(Zn, Si) co-doped layered hexagonal AlN with 8.33% Zn and 8.33% Si on the cation sites, layers held flat, pinned to the wurtzite polymorph's (0001) surface mesh, biaxial in-plane strain of +3%, cation disorder from a single Al40Zn4Si4N48 SQS by DFT-LDA (remark: not checked against measurements) → unit-cell dimension a 3.177 angstrom, c-axis lattice constant 4.264 angstrom
C interstitial inside the layer of free-standing monolayer 2H-MoSe2 by r2SCAN+rVV10 (remark: the same atoms are lower as another defect; not checked against measurements) → binding energy of the free neutral atom to the sheet (positive if bound) 3.91 eV
(101) face of alpha-cristobalite SiO2 carrying 4.9 hydroxyls per square nanometre as single silanols, surface O atom (bonded to Si, and to Hf of the adsorbate; 0.2 Å above the adsorbate-free surface's top heavy atom) beside the adsorbed product of the step O-Hf(MeCp)2(OMe)* + H → O-Hf(MeCp)2* + MeOH (earlier: Hf(MeCp)2Me(OMe) binds at O-H and loses Me as CH4), 0.61 nm⁻² coverage by PBEsol ΔSCF on r2SCAN+rVV10 geometries (remark: its lab check passed, but had no case like this; the product may have lower forms) → BE(O 1s) relative to E_vac of the surface prior to adsorption (single-line experimental calibration) 536.49 eV, binding energy offset of the oxygen 1s photoemission peak from the substrate's own peak -1.46 eV
decomposition of surface-bound SiCl(CH3)2 to surface-bound Si(CH3)2 and chlorine adatom on Cu(111) by harmonic transition-state theory on r2SCAN+rVV10//rev-vdW-DF2 (remark: the same calculation in rev-vdW-DF2 missed its lab check on barriers) → log₁₀ of the forward rate constant kf (s⁻¹) at 200 °C 11.4, log₁₀ of the forward rate constant kf (s⁻¹) at 300 °C 11.7, log₁₀ of the forward rate constant kf (s⁻¹) at 400 °C 12.0, base-10 logarithm of the per-site reverse rate constant in s⁻¹ at 300 °C and unit coverages 11.1
the gas-phase dissociation InH3(OMe2) → InH2(OMe2) + H by ωB97M-V//ωB97X-D3(BJ) (remark: not checked against measurements) → dissociation energy at 0 K 3.16 eV
a-Si3N4 with 4.3 NH2/nm² and 4.3 NH/nm², reaction N-H* + MoO2Cl2 → N-MoO2Cl* + HCl at a full inhibitor layer of benzoic acid (bound by PhCOOH + NH2* → C7H5O2* + NH3; 4.3 per nm²), 1.16 nm² supercell by HSE06-D3(BJ)//r2SCAN+rVV10 (remark: not checked against measurements; its edge-sharing tetrahedra may be unusually reactive; one patch of a glass that a learned potential made; the slab has a lower form) → net reaction energy with reactants and products at infinite separation 1.44 eV
SiF adlayer on the Si-terminated C54 TiSi2(111) surface, surface cell area 1.36 nm² by rev-vdW-DF2 (remark: the surface itself rearranges; at best metastable in rev-vdW-DF2; lies above a mixture of thinner and denser layers in rev-vdW-DF2; may be far too high, as forms that rebuild the surface were set aside) → work function Φ at 4.4 nm⁻² 5.67 eV, Bader net charge per adsorbed species (mean) at 4.4/nm² -0.22 e
Cl-covered Si(001)-2×1, with one Ge atom just under the site, reaction GeH4(g) + Cl* → H* + GeH3Cl(g) (exchange with a surface group; the two bonds swap partners) at a surface Si atom, 2.36 nm² cell by ωB97M-V//r2SCAN+rVV10 with a CCSD(T) cluster correction (remark: not checked against measurements) → adsorption energy before reaction (negative if bound) -0.14 eV, net reaction energy including product desorption, from separated reactants to separated products 0.25 eV, product-complex energy relative to the separated reactants (products adsorbed, not yet desorbed) 0.12 eV, E_des (product) 0.13 eV
Si(001)-(2×1) slab with the remaining surface sites passivated by hydrogen, gain peak (mostly the symmetric Sn-H stretch of SnH3 bonded to Ge) in the infrared difference spectrum (after less before, reacting groups only, field normal to the surface, 20 cm-1 line width) of the step SnH4(g) → SnH3* + H* (at the two atoms of one dimer (bare Ge and bare Ge)), cell area 2.4 nm² by r2SCAN+rVV10 (remark: not checked against measurements; this method's intensities are noisy on Si and Ge, and weak ones by twofold or more; the product may have lower forms) → IR intensity gain per cell, expressed as a single line of equal peak height 56 km/mol
amorphous HfO2 surface bearing 6.7 OH groups per nm², reaction SiH3Me → SiH2Me* + H* (SiH3Me = methylsilane), 1.19 nm² supercell by optB88-vdW//r2SCAN+rVV10 (remark: r2SCAN+rVV10 missed its lab check on barriers; one patch of a glass that a learned potential made) → activation barrier from the adsorbed state 0.98 eV, apparent barrier (transition state vs. separated reactants) 0.34 eV
interstitial hydrogen close to the interface between Al2O3 and GaN(0001), a-Al2O3 on Ga-face GaN(0001), interface 1, 5.1 Å into the a-Al2O3, 1 O neighbours for q = +1, 1 Al for q = -1 by r2SCAN meta-GGA (remark: one site in one model; a metastable level in HSE06; the H stays a proton, with its electrons on the stack's own atoms; the same calculation in HSE06 missed its lab check) → (0/-1) charge transition level above the VBM of GaN 0.64 eV
α-Al2O3, aluminum-site barium (BaAl), off-site Ba, q = -1, direction-averaged, carrier scattering not included by PBEsol (partly with r2SCAN force constants) + T-matrix and Boltzmann transport (remark: the same calculation in r2SCAN missed its lab check on dopants that give free carriers; the defect's scattering is probably a little low) → critical defect density nc for a 10% loss of lattice thermal conductivity (LTC) at 300 K 1.5e+19 cm^-3, critical defect density nc for a 50% loss of lattice thermal conductivity (LTC) at 300 K 2.5e+20 cm^-3
solid In(C9H15N2)(Me)2 (C9H15N2 has SMILES CC(C)(C)NCc1ccc[n-]1), hypothetical molecular crystal isostructural with its aluminum counterpart, space group P21/c, 4 formula units per primitive cell by rev-vdW-DF2 (remark: this method missed its lab check on differences between like compounds; the real compound may be bridged, and far less volatile; this functional's sublimation energies depend on the pseudopotentials) → static sublimation energy without vibrational contributions 116.1 kJ/mol, subl. enthalpy (298 K, ΔE_static − 2RT approximation) 111.2 kJ/mol, energy required to separate the crystal into isolated molecules frozen at their crystal geometry 127.1 kJ/mol, monomer relaxation energy E(optimized) − E(crystal geometry) -11.0 kJ/mol
the reaction Mo((CH3)3CN)2(N(CH3)2)2(g) → Mo(s) + 2 CH3C(CH2)CH3(g) + 4 HCN(g) + 5 H2(g) by ωB97M-V with measured sublimation enthalpies (remark: this method missed its lab check) → reaction enthalpy at 298 K 5.78 eV
the gas-phase dissociation GeMe(NMe2) → Ge(NMe2) + CH3 by B2GP-PLYP-D3(BJ)//ωB97X-D3(BJ) (remark: not checked against measurements) → dissociation energy at 0 K 2.65 eV
InP, vacancy on the indium sublattice (VIn), charge -1, spin 1, about C2v symmetry, nucleus: P with 3 In at 2.52 to 2.53 Å, 3.99 Å from the atom with the most spin, mean of 2 alike by DD-PBE0 on HSE06 geometries (remark: a lower, rearranged state exists; the ground state is unsure) → spin density integrated over the atom's Voronoi cell 0.064 electrons